DFT results

bare tungsten(110), tetrakis(dimethylamido)hafnium adsorbed on a full inhibitor layer of acetone (bound by acetone → C3H5O* + ½ H2; 4.7 per nm²), surface cell area 1.48 nm²
functional: r2SCAN+rVV10
remark: not checked against measurements
molecular adsorption energy (negative if bound): -0.80 eV

clean C54-TiSi2(001), reaction C5H4N* + H2 → pyridine + H* at a full inhibitor layer of pyridine (bound by pyridine → C5H4N* + H*; 3.8 per nm²), lateral cell area 1.57 nm², under 10 Pa of gas
functional: transition-state theory on rev-vdW-DF2//r2SCAN+rVV10
remark: r2SCAN+rVV10 missed its lab check on layers' densities and losses; a higher saddle may lie on the way; may be too slow, as its settled product isn't used; other bonds change too; the loss may only thin the layer; the slab has a lower form
log10 of the net rate per site in s⁻¹, ignoring competing reactions (150 °C): -13.9
log10 of the net rate per site in s⁻¹, ignoring competing reactions (250 °C): -10.0
log10 of the net rate per site in s⁻¹, ignoring competing reactions (350 °C): -7.7
log10 of the net rate per site in s⁻¹, ignoring competing reactions (450 °C): -6.3

bare ruthenium(0001), reaction MoO2(acac)2 → C10H13MoO6* + H* (by C-H scission; MoO2(acac)2 = bis(acetylacetonato)dioxomolybdenum), surface cell area 1.57 nm²
functional: optB88-vdW//r2SCAN+rVV10
remark: r2SCAN+rVV10 missed its lab check on barriers; a structure isn't fully relaxed
transition-state energy (relative to the separated reactants): -2.92 eV

Si(100)-(2×1) with one Si–NH2 and one Si–H per dimer and all Si–NH2 sites along the same edge of the row, reaction Si-H* + Hf(NEtMe)4 → Si-Hf(NEtMe)3* + HNEtMe (Hf(NEtMe)4 = tetrakis(ethylmethylamido)hafnium), lateral cell area 1.18 nm², under 10 Pa of gas
functional: transition-state theory on r2SCAN+rVV10
remark: this method missed its lab check on sticking probabilities; a lower path may exist; crowded by its periodic images; with estimated vibrations
log10 of the prefactor of the reaction from the adsorbed state in s⁻¹ (250 °C): 12.2
log10 of the rate constant of the reaction from the adsorbed state in s⁻¹ (250 °C): 2.3

bare copper(111), reaction Ru(EtCp)2 → Ru(EtCp)* + EtCp* (Ru(EtCp)2 = bis(ethylcyclopentadienyl)ruthenium) at a full inhibitor layer of 1,3-diisopropylimidazol-2-ylidene (bound by IiPr → IiPr*; 1.3 per nm²), surface cell area 1.48 nm²
functional: r2SCAN+rVV10
reacting Ru-C distance at the transition state (shortest of 5): 3.34 Å
reacting Ru-C distance at the transition state (longest of 5): 4.72 Å
reacting Ru-Cu distance at the transition state: 3.38 Å
reacting C-Cu distance at the transition state: 2.63 Å

amorphous Si3N4 bearing 4.3 fluorine atoms and 4.3 NH groups per square nanometer, reaction RuCp2 → Ru(C5H5)* + C5H5* (opening one of the surface's Si-N bonds; RuCp2 = bis(cyclopentadienyl)ruthenium), lateral cell area 1.16 nm², under 10 Pa of gas
functional: transition-state theory on rev-vdW-DF2//r2SCAN+rVV10
remark: this method missed its lab check on sticking probabilities; a higher saddle may lie on the way; crowded by its periodic images; its edge-sharing tetrahedra may be unusually reactive; one patch of a glass that a learned potential made; the product can fall back, so it assumes a further step that takes 1 s; the saddle covers only part of the step; the slab has a lower form; with estimated vibrations
log10 of the net rate per site in s⁻¹, ignoring competing reactions (150 °C): -35.9
log10 of the net rate per site in s⁻¹, ignoring competing reactions (250 °C): -31.5
log10 of the net rate per site in s⁻¹, ignoring competing reactions (350 °C): -28.4
log10 of the net rate per site in s⁻¹, ignoring competing reactions (450 °C): -26.2

bare (100) face of TiN, reaction C12H28NSi* → CH3* + C11H25NSi* at a full inhibitor layer of (dimethylamino)dimethyl(octyl)silane (bound by SiMe2(nOct)(NMe2) → SiC12H28N* + ½ H2; 1.1 per nm²), surface cell area 1.78 nm²
functional: r2SCAN+rVV10
remark: the saddle may be that of another motion
Bader charge of the reacting Si atom at the transition state: 1.96 e
Bader charge of the reacting C atom at the transition state: -0.39 e
Bader charge of the reacting N atom at the transition state: -1.45 e

amorphous Al2O3 with 7.2 OH per nm², carrying the product of O-H* + RuCp2 → O-Ru(C5H5)* + CpH, reaction Ru(C5H5)* + H2 → RuH(C5H5)* + H* (with that H on an atom that held the fragment), 1.11 nm² cell, gas at 10 Pa
functional: transition-state theory on ωB97M-V//r2SCAN+rVV10
remark: not checked against measurements; a bond of the adsorbed molecule is much longer than in the gas; one patch of a glass that a learned potential made; the product can fall back, so it assumes a further step that takes 1 s; the slab has a lower form
log10 of the net rate per site in s⁻¹, ignoring competing reactions (150 °C): -13.8
log10 of the net rate per site in s⁻¹, ignoring competing reactions (250 °C): -13.2
log10 of the net rate per site in s⁻¹, ignoring competing reactions (350 °C): -12.8
log10 of the net rate per site in s⁻¹, ignoring competing reactions (450 °C): -12.5

OH-terminated monoclinic HfO2(-111) (2.3 terminal and 2.3 bridging OH nm⁻²), bis(cyclopentadienyl)ruthenium adsorbed, lateral cell area 1.31 nm², under 10 Pa of gas
functional: transition-state theory on r2SCAN+rVV10
remark: not checked against measurements; the reference surface relaxed to a lower form
log10 of the equilibrium fractional coverage by the intact molecule, ignoring reactions (250 °C): -5.1

Co native oxide surface model: wurtzite CoO(0001), 5.7 OH/nm², all bridging, reaction Ru(tmm)(CO)3 → C7H5O3Ru* + H* (by C-H scission, and then H2O leaves to the gas; Ru(tmm)(CO)3 = tricarbonyl(trimethylenemethane)ruthenium) at a full inhibitor layer of butylphosphonic acid (bound by BuPO3H2 → PC4H10O3* + H*; 2.8 per nm²), surface cell area 1.40 nm²
functional: rev-vdW-DF2//r2SCAN+rVV10
remark: not checked against measurements; this method nearly closes the oxide's gap
reaction energy (from the separated reactants to the adsorbed products): 1.64 eV
reaction energy (from the separated reactants to the separated products): 2.37 eV

amorphous MoO3 with 4.1 OH/nm² (model of the native oxide on Mo), reaction O-[C6H11]* + Hf(NMe2)4 → O-Hf(NMe2)3* + [C6H11]NMe2 (Hf(NMe2)4 = tetrakis(dimethylamido)hafnium) at a full inhibitor layer of 3-hexyne (bound by hexyne + H* → C6H11*; 2.7 per nm²), less one molecule per cell,, lateral cell area 1.46 nm², under 10 Pa of gas
functional: transition-state theory on HSE06-D3(BJ)//r2SCAN+rVV10
remark: not checked against measurements; from a constrained structure, not a true saddle; its electronic state is in doubt; one patch of a glass that a learned potential made; with estimated vibrations
log10 of the rate constant of the reaction from the adsorbed state in s⁻¹ (250 °C): 3.8

bare molybdenum(110), MoF6 adsorbed on a full inhibitor layer of butanethiol (bound by BuSH → C4H9S* + ½ H2; 5.9 per nm²), less one molecule per cell,, surface cell area 1.54 nm²
functional: transition-state theory on rev-vdW-DF2//r2SCAN+rVV10
remark: not checked against measurements; with estimated vibrations
Arrhenius activation energy of molecular desorption (400 °C): 1.65 eV
log10 of the rate constant of molecular desorption in s⁻¹ (250 °C): 0.3
log10 of the rate constant of molecular desorption in s⁻¹ (400 °C): 3.9
log10 of the rate constant of molecular desorption in s⁻¹ (550 °C): 6.1

hydroxylated rutile SnO2(110), with 4.7 terminal OH and 4.7 bridging OH per nm², reaction O-[C3H9Si]* + HfCl4 → O-HfCl3* + [C3H9Si]Cl at a full inhibitor layer of (dimethylamino)trimethylsilane (bound by SiMe3(NMe2) + H* → SiC3H9* + C2H7N; 2.3 per nm²), less one molecule per cell,, 1.29 nm² cell, gas at 10 Pa
functional: transition-state theory on HSE06-D3(BJ)//r2SCAN+rVV10
remark: not checked against measurements; from a constrained structure, not a true saddle; sensitive to the slab's thickness; with estimated vibrations
log10 of the rate constant of the reaction from the adsorbed state in s⁻¹ (250 °C): -11.6

AlN(0001), with NH2 on three in four of the top Al atoms and NH3 on the rest, carrying the product of Mo(cht)(CO)3 → Mo(cht)(CO)2* + CO, H2 adsorbed, surface cell area 1.00 nm²
functional: optB88-vdW//r2SCAN+rVV10
remark: not checked against measurements; the polar slab has an unscreened field
molecular adsorption energy (negative if bound): -0.12 eV

bare (110) face of NiAl, reaction Hf(MeCp)2Me(OMe) → Hf(MeCp)2(OMe)* + Me* (Hf(MeCp)2Me(OMe) = methoxo(methyl)bis(methylcyclopentadienyl)hafnium), lateral cell area 0.92 nm², under 10 Pa of gas
functional: transition-state theory on optB88-vdW//r2SCAN+rVV10
remark: r2SCAN+rVV10 missed its lab check on sticking probabilities; the product can fall back, so it assumes a further step that takes 1 s; with estimated vibrations
log10 of the net rate per site in s⁻¹, ignoring competing reactions (150 °C): -5.4
log10 of the net rate per site in s⁻¹, ignoring competing reactions (250 °C): -7.6
log10 of the net rate per site in s⁻¹, ignoring competing reactions (350 °C): -9.1
log10 of the net rate per site in s⁻¹, ignoring competing reactions (450 °C): -10.1

amorphous SiO2 with 4.1 OH per nm², reaction [C4H12NSi]* + Mo(MeCp)(CO)2(NO) → [C4H12NSi]Mo(MeCp)(CO)(NO)* + CO (Mo(MeCp)(CO)2(NO) = dicarbonyl(methylcyclopentadienyl)(nitrosyl)molybdenum) at a full inhibitor layer of bis(dimethylamino)dimethylsilane (bound by SiMe2(NMe2)2 + H* → SiC4H12N* + C2H7N; 2.1 per nm²), less one molecule per cell,, 1.45 nm² cell
functional: rev-vdW-DF2//r2SCAN+rVV10
remark: not checked against measurements; an unconfirmed saddle; one patch of a glass that a learned potential made; the reference layer relaxed to a lower form; the slab has a lower form
transition-state energy (relative to the separated reactants): 1.55 eV
activation barrier (from the adsorbed state): 2.21 eV